Calculated properties

V_N–O complex near the Si3N4/polar GaN interface, at a depth of 1.4 Å in GaN, measured from interface 1 between its Ga face (0001) and Si3N4
functional: r2SCAN
remark: one site in one model; shallow levels aren't counted
stable charge from the valence band maximum to the conduction band minimum of GaN: 1 e